Simulation summary

Calculations on Al adatom overlayer on Mo(321) (1.11 nm² of surface per periodic cell) with r²SCAN+rVV10//rev-vdW-DF2 (remark: not checked against measurements; lies above a mixture of thinner and denser layers in rev-vdW-DF2) yield an E_f per adsorbate at 3.6 nm⁻² (average, referenced to bulk Al) of -1.49 eV, an E_f per adsorbate at 7.2 nm⁻² (average, referenced to bulk Al) of -1.38 eV, an E_f per adsorbate at 9.0 nm⁻² (average, referenced to bulk Al) of -1.29 eV, an E_f per adsorbate at 11.7 nm⁻² (average, referenced to bulk Al) of -1.13 eV, an E_f per adsorbate at 12.6 nm⁻² (average, referenced to bulk Al) of -1.06 eV and an E_f per adsorbate at 14.4 nm⁻² (average, referenced to bulk Al) of -0.94 eV.
With HSE06, we obtain for Mg replacing Si (Mg_Si) in quartz (silicon(IV) oxide) (space group No. 154) (charge -1, spin 1/2, about C1 symmetry, nucleus: Si with 4 O at 1.57 to 1.64 Å, 3.99 Å from the atom with the most spin) (remark: HSE06, which gave the structure, may spread the hole too far; the isotropic part lacks core polarization) a ²⁹Si principal hyperfine coupling constant (smallest in magnitude) of 5.86 MHz, a middle principal silicon-29 HFC value by magnitude of 8.42 MHz and a silicon-29 hyperfine interaction along the principal axis of strongest coupling of 8.65 MHz.
Calculations on Hf(NEtMe)4 adsorbed on TiN(111), with a full layer of O in the places of the next N (undissociated, 0.68 molecules/nm²) with vdW-DF2 (remark: an idealized termination; a bond of the surface opens) yield a shortest N-Ti bond length between adsorbate and surface of 2.11 angstrom.
With RPBE//rev-vdW-DF2, we obtain for the (010) surface plane of iridium monosilicide (IrSi) (space group No. 62) (axes: 5.6 × 3.3 × 6.3 Å) (remark: not checked against measurements) an E_surf of 1.70 J/m².
Calculations on a Zn atom (bonded to 4 O; 3.67 Å from the defect) at an O vacancy holding one H (charge -1; as H on metal; the missing O was bonded to 1 In, 1 Ga and 2 Zn; nearest metals Zn at 1.9 Å, Ga at 1.9 Å, In at 2.3 Å, Zn at 2.4 Å and Ga at 3.5 Å) in InGaZnO4 (amorphous, low density, 5.53 g/cm³) with LAK on r²SCAN geometries (remark: such values missed their lab check; a learned potential made the glass; it may ionize in a larger cell; metals trap two of the electrons, and in HSE06 such forms are almost never as stable as charge +1) yield an electric quadrupole interaction constant C_Q(⁶⁷Zn) of 19.9 MHz.
With HSE06 ΔSCF on r²SCAN geometries, we obtain for a N self-interstitial (N_i) in beta-trisilicon tetranitride (charge -1, on the N site with 3 Si at 1.73 to 1.74 Å, atom: N with 1 N at 1.54 Å and 3 Si at 1.70 to 2.15 Å, part of the defect) (remark: such values missed their lab check) a N 1s BE shift referenced to the mean over N sites in the pristine host of -0.78 eV.
Calculations on an O atom (bonded to 3 In; 3.15 Å from the defect) at interstitial H (charge -1; as a hydroxyl; nearest metals Ga at 2.4 Å, In at 2.7 Å, In at 2.8 Å, In at 2.8 Å and In at 3.2 Å) in In-Ga-O in the amorphous phase (In:Ga at. ratio 2:1) with r2SCAN (remark: such values missed their lab check; a learned potential made the glass; it may ionize in a larger cell; metals trap two of the electrons, and in HSE06 such forms are almost never as stable as charge +1) yield a ¹⁷O C_Q of 4.70 MHz and a η (EFG) of 0.13.
Calculations on the initial uptake of MoCl5 after the inhibitor butyl(dimethylamino)dimethylsilane (100 Pa; a full layer wherever it stays) on clean TiN(100) vs. a-SiO2 with 4.1 OH/nm² (precursor pressure of 10 Pa) with transition-state theory on r²SCAN+rVV10 (no better than guessing on published processes) (remark: this method missed its lab check on sticking probabilities; first steps on ideal surfaces, not a film's selectivity; one patch of a glass that a learned potential made; the slab has a lower form; this approach missed its lab check on selectivity; uptake on SiO2 is rough; uptake on TiN(100) may be too high) yield a log₁₀ of the uptake-rate ratio of TiN(100) to SiO2 at 250 °C of 9.7 and a log₁₀ of the uptake-rate ratio of TiN(100) to SiO2 at 400 °C of 8.6.